First-principles data

IrO2 in P42/mnm, F migration by the interstitial mechanism, in the fastest direction, along [001]; RPBE + harmonic transition-state theory on rescaled r2SCAN geometries and vibrations (remark: not checked against measurements; most of the impurity would be trapped at vacancies, so a measured diffusivity would be lower); log₁₀[D(100 °C)/(m² s⁻¹)] -10.1; log₁₀[D(400 °C)/(m² s⁻¹)] -8.4; log₁₀[D(800 °C)/(m² s⁻¹)] -7.5; effective activation energy of diffusivity, −k_B d(ln D)/d(1/T), at 400 °C 0.29 eV; log₁₀[D₀/(m² s⁻¹)] at 400 °C -6.2
TaN in P-62m, H migration by the interstitial mechanism, no tunneling, in the fastest direction, along [001]; r2SCAN+rVV10 + harmonic transition-state theory on rescaled r2SCAN geometries and vibrations (remark: not checked against measurements); log₁₀[D(100 °C)/(m² s⁻¹)] -38.5; log₁₀[D(400 °C)/(m² s⁻¹)] -23.9; log₁₀[D(800 °C)/(m² s⁻¹)] -17.1; effective activation energy of diffusivity, −k_B d(ln D)/d(1/T), at 400 °C 2.44 eV; log₁₀[D₀/(m² s⁻¹)] at 400 °C -5.6
scandium trialuminide in Pm-3m, N(i) diffusion; r2SCAN + harmonic transition-state theory (remark: not checked against measurements); log₁₀[D(100 °C)/(m² s⁻¹)] -21.0; log₁₀[D(400 °C)/(m² s⁻¹)] -14.5; log₁₀[D(800 °C)/(m² s⁻¹)] -11.5; effective activation energy of diffusivity, −k_B d(ln D)/d(1/T), at 400 °C 1.08 eV; log₁₀[D₀/(m² s⁻¹)] at 400 °C -6.4
Rh in Fm-3m, N migration by the interstitial mechanism; r2SCAN + harmonic transition-state theory (remark: this method missed its lab check on diffusivities); log₁₀[D(100 °C)/(m² s⁻¹)] -23.0; log₁₀[D(400 °C)/(m² s⁻¹)] -15.5; log₁₀[D(800 °C)/(m² s⁻¹)] -12.1; effective activation energy of diffusivity, −k_B d(ln D)/d(1/T), at 400 °C 1.23 eV; log₁₀[D₀/(m² s⁻¹)] at 400 °C -6.3
tantalum carbide in Fm-3m, F(i) diffusion, at rest F takes a site of C and pushes that atom out; RPBE + harmonic transition-state theory on rescaled r2SCAN geometries and vibrations (remark: not checked against measurements; one saddle of the network is mostly a move of host atoms, with an assumed prefactor; most of the impurity would be trapped at vacancies, so a measured diffusivity would be lower); log₁₀[D(100 °C)/(m² s⁻¹)] -24.6; log₁₀[D(400 °C)/(m² s⁻¹)] -17.2; log₁₀[D(800 °C)/(m² s⁻¹)] -13.8; effective activation energy of diffusivity, −k_B d(ln D)/d(1/T), at 400 °C 1.22 eV; log₁₀[D₀/(m² s⁻¹)] at 400 °C -8.1
molybdenum in Im-3m, B(i) diffusion; r2SCAN+rVV10 + harmonic transition-state theory on rescaled r2SCAN geometries and vibrations (remark: the same calculation in r2SCAN missed its lab check on diffusivities); log₁₀[D(100 °C)/(m² s⁻¹)] -23.8; log₁₀[D(400 °C)/(m² s⁻¹)] -16.1; log₁₀[D(800 °C)/(m² s⁻¹)] -12.6; effective activation energy of diffusivity, −k_B d(ln D)/d(1/T), at 400 °C 1.28 eV; log₁₀[D₀/(m² s⁻¹)] at 400 °C -6.6
PtAl2 in Fm-3m, H migration by the interstitial mechanism, no tunneling; PBEsol + harmonic transition-state theory on rescaled r2SCAN geometries and vibrations (remark: not checked against measurements; the saddle has a very soft mode, so its vibrations are rough); log₁₀[D(100 °C)/(m² s⁻¹)] -10.2; log₁₀[D(400 °C)/(m² s⁻¹)] -8.5; log₁₀[D(800 °C)/(m² s⁻¹)] -7.7; effective activation energy of diffusivity, −k_B d(ln D)/d(1/T), at 400 °C 0.29 eV; log₁₀[D₀/(m² s⁻¹)] at 400 °C -6.3
IrAl in Pm-3m, P(i) diffusion; r2SCAN+rVV10 + harmonic transition-state theory on rescaled r2SCAN geometries and vibrations (remark: not checked against measurements; the real crystal is probably full of vacancies, unlike this ideal one; the small cell strains the interstitial, raising its energy; the small cell strains the saddle, raising its energy; most of the impurity would be trapped at vacancies, so a measured diffusivity would be lower); log₁₀[D(100 °C)/(m² s⁻¹)] -15.4; log₁₀[D(400 °C)/(m² s⁻¹)] -11.6; log₁₀[D(800 °C)/(m² s⁻¹)] -9.8; effective activation energy of diffusivity, −k_B d(ln D)/d(1/T), at 400 °C 0.63 eV; log₁₀[D₀/(m² s⁻¹)] at 400 °C -6.9
Hf in P63/mmc, N migration by the interstitial mechanism, in the slowest direction, nearly isotropic; PBEsol + harmonic transition-state theory on rescaled r2SCAN geometries and vibrations (remark: the same calculation in r2SCAN missed its lab check on diffusivities); log₁₀[D(100 °C)/(m² s⁻¹)] -43.6; log₁₀[D(400 °C)/(m² s⁻¹)] -26.9; log₁₀[D(800 °C)/(m² s⁻¹)] -19.1; effective activation energy of diffusivity, −k_B d(ln D)/d(1/T), at 400 °C 2.78 eV; log₁₀[D₀/(m² s⁻¹)] at 400 °C -6.1
single O atom inserted into amorphous Ta2N, mean over cells, no tunneling; RPBE + harmonic transition-state theory on rescaled r2SCAN geometries and vibrations (remark: not checked against measurements; the glass itself settled at a site, which makes this unsure; a most stable site has a host atom moved to another place, and a lower one may have been missed; for H in metallic glasses such barriers are mostly above the measured ones; a learned potential made the glass; may be off by several orders of magnitude); diffusion coefficient at 25 °C as log₁₀(D/(m²/s)) -38.6; diffusion coefficient at 100 °C as log₁₀(D/(m²/s)) -32.2; diffusion coefficient at 400 °C as log₁₀(D/(m²/s)) -20.9
nickel monosilicide in Pnma, P(i) diffusion, at rest P takes a site of Ni and pushes that atom out, in the slowest direction, along [001]; r2SCAN + harmonic transition-state theory (remark: not checked against measurements; one saddle of the network is mostly a move of host atoms, with an assumed prefactor; most of the impurity would be trapped at vacancies, so a measured diffusivity would be lower; reaching this path from the most stable site may cost more); log₁₀[D(100 °C)/(m² s⁻¹)] -31.2; log₁₀[D(400 °C)/(m² s⁻¹)] -19.9; log₁₀[D(800 °C)/(m² s⁻¹)] -14.9; effective activation energy of diffusivity, −k_B d(ln D)/d(1/T), at 400 °C 1.86 eV; log₁₀[D₀/(m² s⁻¹)] at 400 °C -6.0
titanium monosilicide in Pnma, C(i) diffusion, in the fastest direction, along [010]; r2SCAN + harmonic transition-state theory (remark: not checked against measurements; reaching this path from the most stable site may cost more); log₁₀[D(100 °C)/(m² s⁻¹)] -26.9; log₁₀[D(400 °C)/(m² s⁻¹)] -17.9; log₁₀[D(800 °C)/(m² s⁻¹)] -13.7; effective activation energy of diffusivity, −k_B d(ln D)/d(1/T), at 400 °C 1.50 eV; log₁₀[D₀/(m² s⁻¹)] at 400 °C -6.7
OsAl in Pm-3m, H(i) diffusion, no tunneling; r2SCAN + harmonic transition-state theory (remark: not checked against measurements); log₁₀[D(100 °C)/(m² s⁻¹)] -9.5; log₁₀[D(400 °C)/(m² s⁻¹)] -8.2; log₁₀[D(800 °C)/(m² s⁻¹)] -7.6; effective activation energy of diffusivity, −k_B d(ln D)/d(1/T), at 400 °C 0.22 eV; log₁₀[D₀/(m² s⁻¹)] at 400 °C -6.5
CoAl in Pm-3m, O migration by the interstitial mechanism; r2SCAN + harmonic transition-state theory (remark: not checked against measurements; run without spin, though r2SCAN would give the crystal moments; the barrier differs much at the rougher settings that chose the path; most of the impurity would be trapped at vacancies, so a measured diffusivity would be lower); log₁₀[D(100 °C)/(m² s⁻¹)] -13.3; log₁₀[D(400 °C)/(m² s⁻¹)] -10.6; log₁₀[D(800 °C)/(m² s⁻¹)] -9.4; effective activation energy of diffusivity, −k_B d(ln D)/d(1/T), at 400 °C 0.45 eV; log₁₀[D₀/(m² s⁻¹)] at 400 °C -7.3
copper dialuminide in I4/mcm, Br(i) diffusion, in the slowest direction, within the (001) plane; r2SCAN+rVV10 + harmonic transition-state theory on rescaled r2SCAN geometries and vibrations (remark: not checked against measurements; the small cell strains the interstitial, raising its energy; the small cell strains the saddle, raising its energy; the whole cell distorts at a saddle, so it may depend much on the cell's size; one saddle of the network is mostly a move of host atoms, with an assumed prefactor; one hop wasn't confirmed by a DFT saddle, so a barrier may be higher; most of the impurity would be trapped at vacancies, so a measured diffusivity would be lower); log₁₀[D(100 °C)/(m² s⁻¹)] -33.4; log₁₀[D(400 °C)/(m² s⁻¹)] -21.0; log₁₀[D(800 °C)/(m² s⁻¹)] -15.3; effective activation energy of diffusivity, −k_B d(ln D)/d(1/T), at 400 °C 2.05 eV; log₁₀[D₀/(m² s⁻¹)] at 400 °C -5.7
TiAl3 in I4/mmm, C migration by the interstitial mechanism, in the slowest direction, nearly isotropic; r2SCAN+rVV10 + harmonic transition-state theory on rescaled r2SCAN geometries and vibrations (remark: not checked against measurements); log₁₀[D(100 °C)/(m² s⁻¹)] -36.3; log₁₀[D(400 °C)/(m² s⁻¹)] -22.3; log₁₀[D(800 °C)/(m² s⁻¹)] -16.0; effective activation energy of diffusivity, −k_B d(ln D)/d(1/T), at 400 °C 2.31 eV; log₁₀[D₀/(m² s⁻¹)] at 400 °C -5.0
Cu in Fm-3m, Ar migration by the interstitial mechanism, at rest Ar takes a site of Cu and pushes that atom out; RPBE + harmonic transition-state theory on rescaled r2SCAN geometries and vibrations (remark: not checked against measurements; the small cell strains the interstitial, raising its energy; the small cell strains the saddle, raising its energy; most of the impurity would be trapped at vacancies, so a measured diffusivity would be lower; reaching this path from the most stable site may cost more); log₁₀[D(100 °C)/(m² s⁻¹)] -14.6; log₁₀[D(400 °C)/(m² s⁻¹)] -11.4; log₁₀[D(800 °C)/(m² s⁻¹)] -9.9; effective activation energy of diffusivity, −k_B d(ln D)/d(1/T), at 400 °C 0.53 eV; log₁₀[D₀/(m² s⁻¹)] at 400 °C -7.4
single N atom inserted into amorphous TiSi, mean over cells, no tunneling; RPBE + harmonic transition-state theory on rescaled r2SCAN geometries and vibrations (remark: not checked against measurements; a site's energy may be too low, if the glass itself settled; mostly host atoms move at a saddle, so the prefactor is poor; for H in metallic glasses such barriers are mostly above the measured ones; a learned potential made the glass; may be off by several orders of magnitude); diffusion coefficient at 25 °C as log₁₀(D/(m²/s)) -42.6; diffusion coefficient at 100 °C as log₁₀(D/(m²/s)) -35.4; diffusion coefficient at 400 °C as log₁₀(D/(m²/s)) -22.6
ruthenium in P63/mmc, Br(i) diffusion, in the slowest direction, along [001]; RPBE + harmonic transition-state theory on rescaled r2SCAN geometries and vibrations (remark: not checked against measurements; the small cell strains the interstitial, raising its energy; the small cell strains the saddle, raising its energy; most of the impurity would be trapped at vacancies, so a measured diffusivity would be lower); log₁₀[D(100 °C)/(m² s⁻¹)] -18.3; log₁₀[D(400 °C)/(m² s⁻¹)] -12.8; log₁₀[D(800 °C)/(m² s⁻¹)] -10.4; effective activation energy of diffusivity, −k_B d(ln D)/d(1/T), at 400 °C 0.90 eV; log₁₀[D₀/(m² s⁻¹)] at 400 °C -6.1
single O atom inserted into amorphous Ta4N5, mean over cells, no tunneling; RPBE + harmonic transition-state theory on rescaled r2SCAN geometries and vibrations (remark: not checked against measurements; a most stable site has a host atom moved to another place, and a lower one may have been missed; a lower path may have been missed; for H in metallic glasses such barriers are mostly above the measured ones; a learned potential made the glass; may be off by several orders of magnitude); diffusion coefficient at 25 °C as log₁₀(D/(m²/s)) -58.3; diffusion coefficient at 100 °C as log₁₀(D/(m²/s)) -47.9; diffusion coefficient at 400 °C as log₁₀(D/(m²/s)) -29.6
VN in P-6m2, H migration by the interstitial mechanism, no tunneling, in the fastest direction, along [001]; RPBE + harmonic transition-state theory on rescaled r2SCAN geometries and vibrations (remark: not checked against measurements); log₁₀[D(100 °C)/(m² s⁻¹)] -15.4; log₁₀[D(400 °C)/(m² s⁻¹)] -10.9; log₁₀[D(800 °C)/(m² s⁻¹)] -8.8; effective activation energy of diffusivity, −k_B d(ln D)/d(1/T), at 400 °C 0.75 eV; log₁₀[D₀/(m² s⁻¹)] at 400 °C -5.2
an extra O atom in amorphous Ta50Si20N30, mean over cells, no tunneling; RPBE + harmonic transition-state theory on rescaled r2SCAN geometries and vibrations (remark: not checked against measurements; the glass itself settled at a site, which makes this unsure; for H in metallic glasses such barriers are mostly above the measured ones; a learned potential made the glass; may be off by several orders of magnitude); diffusion coefficient at 25 °C as log₁₀(D/(m²/s)) -40.9; diffusion coefficient at 100 °C as log₁₀(D/(m²/s)) -34.0; diffusion coefficient at 400 °C as log₁₀(D/(m²/s)) -21.9
single H atom inserted into amorphous Pd78Cu6Si16, mean over cells, no tunneling; r2SCAN + harmonic transition-state theory (remark: this method missed its lab check on diffusion barriers; for H in metallic glasses such barriers are mostly above the measured ones; leaves out a cell whose lowest site has an imaginary mode; a learned potential made the glass; may be off by several orders of magnitude); diffusion coefficient at 25 °C as log₁₀(D/(m²/s)) -13.0; diffusion coefficient at 100 °C as log₁₀(D/(m²/s)) -11.7; diffusion coefficient at 400 °C as log₁₀(D/(m²/s)) -9.5
nickel monoaluminide in Pm-3m, O(i) diffusion; r2SCAN + harmonic transition-state theory (remark: not checked against measurements; rough, as the barrier is comparable to kT; most of the impurity would be trapped at vacancies, so a measured diffusivity would be lower); log₁₀[D(100 °C)/(m² s⁻¹)] -8.5; log₁₀[D(400 °C)/(m² s⁻¹)] -8.4; log₁₀[D(800 °C)/(m² s⁻¹)] -8.3; effective activation energy of diffusivity, −k_B d(ln D)/d(1/T), at 400 °C 0.02 eV; log₁₀[D₀/(m² s⁻¹)] at 400 °C -8.2
ruthenium aluminide in Pm-3m, B(i) diffusion; PBEsol + harmonic transition-state theory on rescaled r2SCAN geometries and vibrations (remark: not checked against measurements); log₁₀[D(100 °C)/(m² s⁻¹)] -24.0; log₁₀[D(400 °C)/(m² s⁻¹)] -15.8; log₁₀[D(800 °C)/(m² s⁻¹)] -12.0; effective activation energy of diffusivity, −k_B d(ln D)/d(1/T), at 400 °C 1.37 eV; log₁₀[D₀/(m² s⁻¹)] at 400 °C -5.6
single O atom inserted into amorphous Ru72B28, mean over cells, no tunneling; r2SCAN + harmonic transition-state theory (remark: not checked against measurements; leaves out a cell with no converged saddle; for H in metallic glasses such barriers are mostly above the measured ones; a learned potential made the glass; may be off by several orders of magnitude); diffusion coefficient at 25 °C as log₁₀(D/(m²/s)) -33.5; diffusion coefficient at 100 °C as log₁₀(D/(m²/s)) -28.2; diffusion coefficient at 400 °C as log₁₀(D/(m²/s)) -18.6
ZrB2 in P6/mmm, H migration by the interstitial mechanism, no tunneling, in the slowest direction, along [001]; r2SCAN + harmonic transition-state theory (remark: not checked against measurements); log₁₀[D(100 °C)/(m² s⁻¹)] -21.0; log₁₀[D(400 °C)/(m² s⁻¹)] -14.3; log₁₀[D(800 °C)/(m² s⁻¹)] -11.1; effective activation energy of diffusivity, −k_B d(ln D)/d(1/T), at 400 °C 1.12 eV; log₁₀[D₀/(m² s⁻¹)] at 400 °C -5.9
an extra H atom in amorphous Mo2C, mean over cells, no tunneling; RPBE + harmonic transition-state theory on rescaled r2SCAN geometries and vibrations (remark: not checked against measurements; for H in metallic glasses such barriers are mostly above the measured ones; a learned potential made the glass; may be off by several orders of magnitude); diffusion coefficient at 25 °C as log₁₀(D/(m²/s)) -19.4; diffusion coefficient at 100 °C as log₁₀(D/(m²/s)) -16.8; diffusion coefficient at 400 °C as log₁₀(D/(m²/s)) -12.2
zirconium nitride in Fm-3m, F(i) diffusion; PBEsol + harmonic transition-state theory on rescaled r2SCAN geometries and vibrations (remark: not checked against measurements); log₁₀[D(100 °C)/(m² s⁻¹)] -31.6; log₁₀[D(400 °C)/(m² s⁻¹)] -20.3; log₁₀[D(800 °C)/(m² s⁻¹)] -15.0; effective activation energy of diffusivity, −k_B d(ln D)/d(1/T), at 400 °C 1.88 eV; log₁₀[D₀/(m² s⁻¹)] at 400 °C -6.2
V in Im-3m, N migration by the interstitial mechanism; PBEsol + harmonic transition-state theory on rescaled r2SCAN geometries and vibrations (remark: the same calculation in r2SCAN missed its lab check on diffusivities; run without spin, though r2SCAN would give the crystal moments); log₁₀[D(100 °C)/(m² s⁻¹)] -27.1; log₁₀[D(400 °C)/(m² s⁻¹)] -18.0; log₁₀[D(800 °C)/(m² s⁻¹)] -13.7; effective activation energy of diffusivity, −k_B d(ln D)/d(1/T), at 400 °C 1.52 eV; log₁₀[D₀/(m² s⁻¹)] at 400 °C -6.6
RuTi in Pm-3m, H migration by the interstitial mechanism, no tunneling; RPBE + harmonic transition-state theory on rescaled r2SCAN geometries and vibrations (remark: not checked against measurements); log₁₀[D(100 °C)/(m² s⁻¹)] -11.0; log₁₀[D(400 °C)/(m² s⁻¹)] -9.1; log₁₀[D(800 °C)/(m² s⁻¹)] -8.2; effective activation energy of diffusivity, −k_B d(ln D)/d(1/T), at 400 °C 0.32 eV; log₁₀[D₀/(m² s⁻¹)] at 400 °C -6.7